First-principles data

Crystal; System; Method; Remark; Result
Ge(100)(2×1) with two H atoms per dimer (one on each Ge); "etch step (*Ge)2Ge(OH)2 + H2O(g) + NH3(g) → (*Ge)Ge(OH)3 + *GeH + NH3(g) (H2O breaking the Ge-Ge back bond, with NH3 as the proton's relay; once the site has reacted with 1 H2O), 1.28 nm² slab model"; HSE06-D3(BJ)//r2SCAN+rVV10 with a ωB97M-V cluster correction; "r2SCAN+rVV10 missed its lab check on barriers; a barrierless path may exist; a higher saddle may lie on the way; the saddle covers only a later part of the step"; "intrinsic activation barrier (referenced to the adsorbed reactants) 1.78 eV; transition-state energy relative to the separated reactants 0.83 eV"
α-cristobalite SiO2(101) with 4.9 single silanols per nm²; "reaction O-CrO2Cl* + H2O → O-CrO2(OH)* + HCl (co-reactant's ligand exchange; following O-H* + CrO2Cl2 → O-CrO2Cl* + HCl; the grafted Cr is bonded to one O of the surface), 1.63 nm² cell"; ωB97M-V//r2SCAN+rVV10; r2SCAN+rVV10 missed its lab check on barriers; "transition-state energy relative to the adsorbed state 0.75 eV; transition-state energy relative to the separated reactants 0.14 eV; reverse barrier from the adsorbed products 0.29 eV; effective energy barrier including the desorption step (largest climb from any state to any later state) 0.79 eV"
otherwise H-passivated Si(001)-2×1 surface; reaction GeH3Cl(g) → GeH3* + Cl* (dissociative adsorption) at neighbouring atoms of two dimers in one row (bare Si and bare Si), lateral cell area of 2.36 nm²; RPBE//r2SCAN+rVV10; r2SCAN+rVV10 missed its lab check on barriers; "transition-state energy relative to the adsorbed state 0.16 eV; transition-state energy relative to the separated reactants 0.24 eV; reverse barrier 2.59 eV; overall reaction barrier, maximum energy rise from any state to a subsequent state 0.24 eV"